Computed values

Crystal & System & Functional & Remark & Result \\
\hline
formation of Al(CH3)2* and Cl* from Al(CH3)2Cl* on the Al/Ni-terminated NiAl(110) slab with CH3 preadsorbed at a surface density of 7.5 nm⁻² & supercell area of 0.94 nm² & RPBE//rev-vdW-DF2 & the layer has a lower arrangement that the search missed; the barrier may be far too high, as the path may not begin at the reactant's lowest pose; the layer rearranges into a higher form than its reference, and a lower one may exist; it binds differently on the clean surface & change in apparent activation energy relative to the clean surface, both measured from the gas phase 1.87 eV \\
the gas-phase ligand exchange Sn(C2H5)Cl3 + Zn(C2H5)2 → Sn(C2H5)2Cl2 + Zn(C2H5)Cl & - & r2SCAN-D4//ωB97X-D3(BJ) & not checked against measurements & enthalpy of activation at 298 K (singlet pathway, from separated reactants) 11.0 kJ mol⁻¹ \\